First-principles data

tetragonal Ba2 F11 Ni2 Rb1 (I4/mmm) was studied in DFT-HSE06, where its calculated band gap equals 3.2 eV.
Within r²SCAN+SOC, rhombohedral Cl8 Mg3 Pb1 (R-3m) is found to have a spin splitting ΔEVB of 0.00 meV, a valence-band linear Rashba/Dresselhaus spin-splitting coefficient of 0.00 eV Å, a spin-orbit-induced spin splitting in the conduction band of 0.00 meV and a linear spin-splitting coefficient of the conduction band of 0.00 eV Å.
scheelite LuVO4 was studied in DFT-r2SCAN, where its electric field gradient Vzz at Lu equals -6.83 ×10²¹ V/m², its EFG asymmetry (Lu) equals 0.00, its absolute value of the nuclear quadrupole coupling constant of lutetium equals 577 MHz, its highest ν_NQR(Lu) equals 124 MHz, its electric field gradient Vzz at V equals 5.56 ×10²¹ V/m² and its EFG asymmetry (V) equals 0.00.
Within DFT-r2SCAN, monoclinic Cu1 Ge2 Y1 (P2_1/m) is found to have an imaginary part of the dielectric constant due to interband transitions at 0.5 eV of 42, an imaginary part of the dielectric constant due to interband transitions at 0.75 eV of 44, an imaginary part of the dielectric constant due to interband transitions at 1 eV of 39, an imaginary part of the dielectric constant due to interband transitions at 1.25 eV of 34, an imaginary part of the dielectric constant due to interband transitions at 1.5 eV of 31 and an imaginary part of the dielectric constant due to interband transitions at 2 eV of 27.